Computed values

Task: estimate the r2SCAN+rVV10 result for a (010) slab of Cu₂Y₇Te₂ in Imm2.
Answer: vacuum work function 3.61 eV

Task: estimate the r2SCANh result for LiLa3Ti2O9 in P21/c.
Answer: high-frequency dielectric constant ε∞ 4.79, min ω_opt(Γ) 56 cm⁻¹ and highest Γ-point phonon frequency including LO–TO splitting 747 cm⁻¹

Q: What does r2SCAN with the coupling to phonons give for Ga₅CuSc in P4/mmm?
A: The γ (r2SCAN) is 9.41 mJ/(mol K²).

Q: What does G₀W₀@r2SCAN give for hexagonal palladium silicide?
A: The hot-electron lifetime at 2 eV (G0W0) is 18.4 fs, the G0W0 electron inelastic mean free path at 2 eV is 9.3 nm, the G0W0 electron inelastic mean free path at 5 eV is 2.3 nm, the inelastic lifetime τ of 2 eV holes in the G0W0 approximation is 16.9 fs and the G0W0 hole inelastic mean free path at 2 eV is 2.0 nm.